We ran r2SCAN on polar Pca2₁ HfO2 containing Y on 6.25% of cation sites together with compensating O-site vacancies on 1.56% of O sites ((001) film, biaxial strain ε = 0%, one Hf30Y2O63 quasirandom cell, lowest-lying unconstrained +P to −P path found, 32 f.u.) (remark: not checked against measurements; the path passes a structure below both polar states) and found that its ferroelectric switching barrier is 33.6 meV per formula unit.

When a shorted capacitor of tetragonal (P42/nmc) ZrO2 (100) between Pt(110) electrodes (8 cation planes thick, clamped to the polar phase's lattice, pseudocubic indices, fourfold axis in the plane along the polar phase's long axis, fcc Pt strained to fit the film, abrupt single-domain model) is calculated with TASK on r²SCAN+rVV10 geometries (remark: the same calculation in HSE06 missed its lab check; the electrode is strained by up to 5.3%; an electrode reconstructed), the Schottky barrier for electrons, averaged over the two electrodes is 2.29 eV and the (Φp,top + Φp,bottom)/2 is 3.00 eV.

When an Al atom (in AlCl; bonded to Cl, and to 3 O of the surface) of the adsorbed product of the step O-H* + O-AlCl2* → (O)2AlCl* + HCl (earlier: AlCl3 monomer binds at O-H and loses Cl as HCl) on amorphous InGaZnO4 with 6.9 OH groups/nm² (adsorbed at an areal density of 0.86/nm²) is calculated with r²SCAN ΔSCF on r²SCAN+rVV10 geometries (remark: not checked against measurements; one small patch, and a learned potential made the glass; the surface is metastable, as it has a lower form; the product may have lower forms), the XPS chemical shift of Al 2p3/2 vs. Al bonded to 3 Cl in AlCl3(g) is -4.24 eV, the ΔBE_initial(Al 2p3/2) vs. Al bonded to 3 Cl in AlCl3(g) is -3.19 eV and the Al 2p3/2 final-state shift (screening part only) vs. Al bonded to 3 Cl in AlCl3(g) is -1.05 eV.

When a Zn atom (bonded to 4 O; 2.98 Å from the defect) at interstitial H (charge +1; as a hydroxyl; nearest metals Zn at 2.4 Å, Zn at 2.6 Å, In at 2.7 Å, In at 2.9 Å and In at 2.9 Å) in amorphous In-Zn oxide (In:Zn = 2:1) is calculated with LAK on r²SCAN geometries (remark: such values missed their lab check; a learned potential made the glass), the C_Q(⁶⁷Zn) is -23.6 MHz.

We ran r²SCAN-D4/SMD//B3LYP-D4 on HF-induced splitting of SiF3-OSiH3 (SiO2 model cluster) at its Si–O bond under aqueous conditions (cluster-continuum, 1 added explicit waters, etchant at 1 M, addition–elimination via an adduct) (remark: this method missed its lab check; a structure keeps a stray imaginary mode) and found that its relative Gibbs energy of the adduct INT2 (25 °C, separated reactants as zero) is 16.4 kJ mol⁻¹.

When the reaction Cu(hfac)2* + H* → Cu(hfac)* + Hhfac* on Cu(111) (Hhfac: hexafluoroacetylacetone (enol), hfac: hexafluoroacetylacetonate) is calculated with harmonic transition-state theory on r²SCAN+rVV10//rev-vdW-DF2 (remark: the same calculation in rev-vdW-DF2 missed its lab check on barriers; a lower path, on which other bonds change too, may exist; a lower minimum lies just before the saddle; only an estimate, as no saddle converged), the log10 of the forward rate constant in s⁻¹ at 200 °C, per site at unit coverages is 2.2, the log10 of the forward rate constant in s⁻¹ at 300 °C, per site at unit coverages is 4.1 and the log10 of the forward rate constant in s⁻¹ at 400 °C, per site at unit coverages is 5.5.

When Ta self-diffusion along the Σ11 (332)[1-10] symmetric tilt grain boundary in bcc Ta is calculated with PBEsol (remark: the same calculation in r2SCAN missed its lab check), the Q along [1-10] (formation + migration) is 2.79 eV, the Q along [11-3] (formation + migration) is 2.20 eV and the minimum activation energy over directions, referenced to bulk diffusion is -1.64 eV.

When the reaction Na-O + H2 → Na-H + H-O of one molecule with one Na-O bond in amorphous Na2Si2O5 (mean over 2 typical bonds) is calculated with PBE0-D3(BJ) on r²SCAN+rVV10 geometries (remark: the same calculation in r2SCAN+rVV10 missed its lab check on reaction energies; a learned potential made the glass; the search is unsure in glasses with a metal; many such bonds gave no path; at some sites the attacked bond doesn't fully break; at some sites it includes a lasting rearrangement of the glass), the reaction energy relative to the gas-phase molecule and the pristine glass (negative = exothermic) is 1.45 eV.

We ran r2SCAN on the Ir_Ta defect in tantalum carbide TaC (Fm-3m) and found that its q_Bader(Ir) is 0.58 e, its magnetic moment on the Ir atom is 0 Bohr magnetons, its relaxation volume is -0.6 Å3 and its nearest Ir–C separation is 2.23 Å.

We ran TASK on r²SCAN geometries on Sn-substituted InP (F-43m, 3.12% Sn occupancy on the P site, 6.1×10²⁰ cm⁻³) (regular array of uncharged dopant atoms, r2SCAN+rVV10-optimized cell of the undoped host, spin-orbit effects omitted) (remark: not checked against measurements; its carriers are neither clearly free nor bound) and found that its shift of the conduction band minimum on doping, referenced to the host atomic cores is 0.055 eV, its unfolded spectral weight of the conduction band minimum is 93 %, its projection of the CBM state onto Sn is 0.5 % and its CB edge exchange splitting (minority spin minus majority spin) is 0.011 eV.

We ran r²SCAN+rVV10 on a surface O atom (bonded to 5 La; 3.3 Å below the adsorbate-free surface's top heavy atom) beside reacted HCOOH (split into CHO2 (on La) and H (on O)) on hydroxylated (0001) surface of hexagonal La2O3 with 10.0 OH groups per nm² (adsorbed at an areal density of 0.83/nm²) (remark: one of several forms of this termination; the surface is metastable, as it has a lower form; other products may be lower) and found that its shortest O–La bond is 2.49 Å and its d_max(O–La) is 2.85 Å.

We ran r²SCAN+rVV10 on wurtzite GaN alloyed with Mg and Zr at 8.33% and 8.33% of the cation sites, respectively (biaxially strained (0%) (0001) film, single Ga40Mg4Zr4N48 SQS, coherent polarization reversal through the layered hexagonal phase) and found that its average anion displacement during polarization switching, measured against the cations is 1.236 Å and its average dynamical charge per anion along the switching path is -2.99 e.

When near-interface Ti_Ga in an a-HfO2/a-InGaZnO4 stack (z = 2.9 Å into amorphous InGaZnO4, with z = 0 at interface 1) is calculated with r2SCAN (remark: one site in one model; shallow levels aren't counted), the thermodynamically stable charge state for all Fermi levels in the gap of amorphous InGaZnO4 is 1 e.

We ran DD-r²SCAN on K_i-C_O in alpha-quartz SiO2 (P3221) (μ_tot(q = +3) = 0 μB, μ_tot(q = +2) = 1 μB) (remark: it has rearranged away from the named sites; the same atoms are lower as another defect; the pair isn't bound at some charges; an unsure charge correction) and found that its generalized coordinate change ΔQ, charge states +3/+2 is 9.73 amu^½ Å and its maximum atomic displacement between charge states +3 and +2 is 0.74 Å.

When the C_O defect in ordered Hf0.5Zr0.5O2 (Pc) (O site, 2 Hf + 2 Zr neighbours at a mean 2.19 Å, net moment 0 μB at charge +4 and 1 μB at charge +3, metastable form at charge +4) is calculated with HISS (remark: it has rearranged away from the named sites; the host also self-traps holes; such barriers missed their lab check, and real ones can be far lower), the height of the crossing point above the initial-state minimum in the configuration coordinate diagram, hole capture at q = +3 is 0.39 eV and the hole capture barrier from Marcus theory (initial charge state +3) is 0.29 eV.

We ran rev-vdW-DF2 on CH2CH2OH on Ir(111) precovered with C5HF6O2 (hfac) at 1.9 per nm² (1.61 nm² cell, hfac: hexafluoroacetylacetonate) and found that its adsorbate net charge from Bader charge analysis is 0.07 e, its work function change upon adsorption, ΔΦ is -0.31 eV and its highest harmonic vibrational frequency of the adsorbate is 3358 cm⁻¹.

When the Sn_Cd defect in zincblende CdTe is calculated with r²SCAN+rVV10, the Bader charge of the Sn atom in charge state +2 is 0.86 e, the Bader charge of the Sn atom in charge state +1 is 0.76 e and the Bader charge of the Sn atom in charge state 0 is 0.70 e.

We ran LAK on r²SCAN geometries on an O atom (bonded to 1 Ga and 3 Zn; 3.44 Å from the defect) at interstitial H (charge -1; as a hydroxyl; nearest metals Zn at 2.2 Å, Zn at 2.4 Å, Zn at 2.4 Å, Zn at 2.5 Å and Zn at 2.6 Å) in amorphous GaZnO_x (Ga/Zn = 1/2) (remark: such values missed their lab check; a learned potential made the glass; metals trap two of the electrons, and in HSE06 such forms are almost never as stable as charge +1; includes a lasting rearrangement of the glass) and found that its NQCC C_Q for ¹⁷O is 2.88 MHz.

When C2/m β-Ga2O3 with 4.17% Pb-for-Ga substitution (1.6×10²¹ dopants per cm³) (neutral impurity under periodic boundary conditions, site surrounded by 6 O, site-symmetry group m (Cs), cell held at the undoped r2SCAN lattice, without spin-orbit coupling) is calculated with TASK on r²SCAN geometries (remark: not checked against measurements; another form is close in energy, and other methods may prefer it; one dopant per cell can't show mixed charge states), the no. of free carriers per dopant (host conduction or valence band) is 0.00.

When an O atom (bonded to 2 In and 1 Zn; 3.18 Å from the defect) at interstitial H (charge +1; as a hydroxyl; nearest metals In at 2.6 Å, Zn at 2.6 Å, In at 2.6 Å, In at 2.7 Å and In at 3.2 Å) in amorphous InZnO_x (In/Zn = 1/1) is calculated with HSE06 on r²SCAN geometries (remark: such values missed their lab check; a learned potential made the glass), the NQCC C_Q for ¹⁷O is 5.44 MHz.

When an O atom (bonded to 1 Ga and 2 Zn at 1.80 to 1.94 Å) in amorphous Ga-Zn oxide (Ga:Zn = 1:1) (defect-free, quenched sample 6) is calculated with HSE06 on r²SCAN geometries (remark: such values missed their lab check; a learned potential made the glass; the sign means little, as η is near 1), the NQCC C_Q for ¹⁷O is 4.04 MHz.

We ran optB86b-vdW on r²SCAN geometries on the Cr_Ti defect in titanium nitride Ti2N (P42/mnm) (Δμi ≤ 0 and vacancy E_f ≥ 0 as the only bounds on the rich limits, no limits from other compounds) (remark: not checked against measurements) and found that its solution energy of Cr under Ti-rich conditions, relative to bulk Cr is 1.54 eV and its solution energy of Cr under N-rich conditions, relative to bulk Cr is -0.64 eV.

When V_Ga-Se_As in ZB GaAs (charge 0, spin 1, about Cs symmetry, nucleus: As with 3 Ga at 2.44 to 2.47 Å, 3.63 Å from the atom with the most spin) is calculated with PBEsol on HSE06 geometries (remark: the ground state is unsure), the ⁷⁵As nuclear quadrupole coupling constant is 25.3 MHz and the local spin population from Voronoi analysis is 0.133 electrons.

We ran B3LYP-D4/C-PCM on the second transition state in the aqueous cleavage of the Si-H bond of SiH3-H by HF2⁻ with NH4⁺ (3 further explicit waters, etchant at 1 mol/L, its parts already together, associative path; at this point: Si-H breaks and H transfer) and found that its Si–H distance to the leaving group is 1.780 Å and its imag. freq. (abs. value) is 580 cm⁻¹.